Simulation summary

- BAs (F4̄3m), under a constant hydrostatic tension of 2 GPa, in shear on (111) along [11-2], other stresses relaxed, stress and strain counted from the hydrostatic state: DFT-PBEsol shear force per unit deformed area at 42% shear strain 18.4 GPa, shear force per unit deformed area at 45.5% shear strain 18.3 GPa, shear force per unit deformed area at 49% shear strain 18.4 GPa, shear force per unit deformed area at 52.5% shear strain 18.2 GPa, shear force per unit deformed area at 56% shear strain 18.0 GPa